compound; system; theory; remark; result
Ag3PS4 (110) on a RbLuSe2 (10-11) substrate; -; r²SCAN+rVV10 with HSE06 band edges; -; "hole barrier from Ag3PS4 into RbLuSe2 -0.82 eV; electron barrier from RbLuSe2 into Ag3PS4 -1.18 eV"
I-42m Zr3GeO8(001) on P63mc CdS(11-20); -; r²SCAN+rVV10; -; "separation work 0.57 J/m²; shortest nearest-neighbour distance across the interface 2.32 angstrom"
a-Sr0.6Si0.4O1.4 deposited on GaN; -; r2SCAN meta-GGA; a learned potential made the glass; "insulator mass density ρ 3.688 g/cm^3; high-frequency dielectric constant of the insulator 2.688"
P41212 SiO2(100) on Im-3m Fe(110); -; r²SCAN+rVV10; this method missed its lab check; out-of-plane high-frequency dielectric constant of the film 2.27
Sr-terminated orthorhombic perovskite-type SrZrO3 (101)/Ir (111) interface; -; r²SCAN+rVV10; -; interfacial distance 2.40 angstrom
Ir (110)/ScAl3N4 (010) [wurtzite (11-20)] interface; -; r²SCAN+rVV10 with HSE06 band edges; this method failed a lab check: a barrier's change between two metals on one substrate; "n-type SBH 2.70 eV; p-type SBH 2.34 eV"
CuAu(101) on TiSi2(001) (C49 structure); -; r²SCAN+rVV10; -; "ideal work of separation (W_sep) 2.67 J/m²; work of adhesion (limited to the metal's work of cohesion) 2.67 J/m²; interfacial distance 2.02 angstrom"
SrMg2As2 (0001)/BaS (100) interface; -; r²SCAN+rVV10; -; "separation work 0.59 J/m²; shortest nearest-neighbour distance across the interface 2.62 angstrom; interface dipole Δ 0.98 eV"
interstitial H at the Er3Si5(0001)/Si(111) interface; 1.3 x 10^14 cm^-2; HSE06 hybrid DFT; "a coarse k-mesh; an idealized interface; the same calculation in r2SCAN failed its lab check"; change in n-type Schottky barrier height (doped − undoped) 0.00 eV
Bi2O3 (11-1)/Ar (111) interface; -; r²SCAN+rVV10; -; "separation work 0.16 J/m²; shortest nearest-neighbour distance across the interface 3.39 angstrom; interface dipole Δ 0.13 eV"
F interstitial at the interface between Si0.5Ge0.5 and the Si(111) substrate; 1.95 x 10^14 cm^-2; HSE06 hybrid DFT; the alloy is an ordered stand-in; "segregation energy relative to bulk silicon -0.03 eV; energy of segregation to the interface from within Si0.5Ge0.5 -0.01 eV; partition energy in Si0.5Ge0.5 relative to Si -0.02 eV"
CaF2 (111)/ScCl3 (0001) interface; -; r²SCAN+rVV10; -; "separation work 0.24 J/m²; shortest nearest-neighbour distance across the interface 3.25 angstrom; interface dipole Δ 0.16 eV"
Sr3Sn2O7 (100)/ZnAl2Se4 (100) interface; -; r²SCAN+rVV10; -; "separation work 0.27 J/m²; shortest nearest-neighbour distance across the interface 3.11 angstrom; interface dipole Δ -0.39 eV"
Bi2Se3 monolayer supported on TiSe2; -; r²SCAN+rVV10; -; "ideal work of separation (unrelaxed) 0.249 J/m²; interlayer distance 3.327 angstrom; contact work function 5.522 eV; vacuum-level shift ΔE_vac upon sheet adsorption -0.101 eV"
Rh2P (111)/Ag2GeS3 (010) interface; -; r²SCAN+rVV10; -; "shortest nearest-neighbour distance across the interface 2.33 angstrom; interface dipole Δ -0.51 eV"
AlxGa1−xN (x = 0.75)/AlN interface on AlN(0001); -; HSE06 + spin-orbit coupling; -; "electron barrier from Al0.75Ga0.25N into AlN 0.460 eV; computed energy gap of Al0.75Ga0.25N 5.042 eV; computed energy gap of AlN 5.636 eV"
Zr (0001)/GaP (110) interface; -; r²SCAN+rVV10; -; "shortest nearest-neighbour distance across the interface 2.46 angstrom; interface dipole Δ -0.26 eV"
VSn2 contact on Ge (111); -; r²SCAN with HSE06 band edges; this method failed its lab check; "n-type SBH 0.70 eV; p-type SBH -0.04 eV"
Co2B (110)/β-W (111) interface; -; r²SCAN+rVV10; -; "separation work 6.54 J/m²; shortest nearest-neighbour distance across the interface 2.36 angstrom; contact potential 0.46 eV"
In in place of Si at the interface of WSi2(110) on Si(001); 1.12×10¹⁴ per cm²; r2SCAN meta-GGA; "an idealized interface; this method failed its lab check"; "site energy w.r.t. the main interface site (substitutional, bulk-like Si) 1.18 eV; ΔE (substituting for Si in Si atomic layer 7, with respect to the main interfacial site) 1.11 eV; E_rel (substitutional, Si atomic layer 3, main interface site = 0) 0.61 eV; ΔE (substituting for Si in Si atomic layer 2, relative to the main interface site) 0.24 eV; total energy with the impurity replacing Si in the first atomic layer of WSi2 minus that with it at the main interface site 0.00 eV; energy change on moving the impurity from the main interface site to a substitutional site in the first silicon atomic layer 0.04 eV"
HgI2 (001)/monoclinic ZrO2 (110) interface; -; r²SCAN+rVV10; -; "separation work 0.33 J/m²; shortest nearest-neighbour distance across the interface 3.04 angstrom; interface dipole Δ -0.13 eV"
Mg0.25Zn0.75O/ZnO on GaN(0001); -; HSE06 + spin-orbit coupling; this method failed a lab check: barrier for holes; hole barrier from Mg0.25Zn0.75O into ZnO -0.225 eV
MgO (100)/WC (10-10) interface; -; r²SCAN+rVV10; "an idealized interface; this method failed its lab check"; "clamped-ion inverse interface capacitance -1.4 m²/F; excess equivalent oxide thickness Δteq at fixed ionic positions -0.5 angstrom"
La contact on β-Ga2O3 (001); -; r²SCAN with HSE06 band edges; this method failed its lab check; "n-type SBH -0.09 eV; p-type SBH 4.28 eV"
SrMg (111)/AgCu2PS4 (110) interface; -; r²SCAN+rVV10; -; "shortest nearest-neighbour distance across the interface 2.51 angstrom; interface dipole Δ -1.90 eV"
AlInAs2 (100) [zincblende (110)] on a hexagonal BN (0001) substrate; -; r²SCAN+rVV10 with HSE06 band edges; -; "hole barrier from AlInAs2 into BN 1.47 eV; electron barrier from BN into AlInAs2 -2.65 eV"
rock salt-type KCl (001)/W (110) interface; -; r²SCAN+rVV10; this method failed a lab check: a work of adhesion's change between two substrates; "ideal work of separation (W_sep) 0.43 J/m²; work of adhesion (limited to the metal's work of cohesion) 0.43 J/m²; wetting angle θ 153 deg"
ZrGa contact on AlN (0001); -; r²SCAN with HSE06 band edges; this method failed its lab check; "n-type SBH 2.44 eV; p-type SBH 3.17 eV"
In0.125Al0.125Ga0.75P/AlAs1−xPx (x = 0.6875) interface on GaAs(001); -; HSE06 + spin-orbit coupling; -; "electron barrier from In0.125Al0.125Ga0.75P into AlAs0.3125P0.6875 -0.286 eV; hole barrier from In0.125Al0.125Ga0.75P into AlAs0.3125P0.6875 0.371 eV; computed energy gap of In0.125Al0.125Ga0.75P 1.796 eV; computed energy gap of AlAs0.3125P0.6875 1.880 eV"
Te (10-10) on a Sn2S3 (001) substrate; -; r²SCAN+rVV10 with HSE06 band edges; -; "hole barrier from Te into Sn2S3 0.87 eV; electron barrier from Sn2S3 into Te 0.06 eV"
Sc occupying the Ti site at the junction of C49 TiSi2(021) with Si(110); 1.19 x 10^14 cm^-2; r2SCAN meta-GGA; "the contact is strongly strained; an idealized interface; this method failed its lab check"; "energy of the interstitial configuration in the interior of silicon, measured from the primary interface site 3.87 eV; relative energy of the substitutional impurity on the Ti site in the third atomic layer of C49-TiSi2, referenced to the main interface site 0.00 eV; relative energy of a dopant substituting for Ti in bulk C49-TiSi2 (main interface site = 0) 0.82 eV"
TaPd3 contact on AlAs (110); -; r2SCAN meta-GGA; -; interface energy per unit area 0.59 J/m²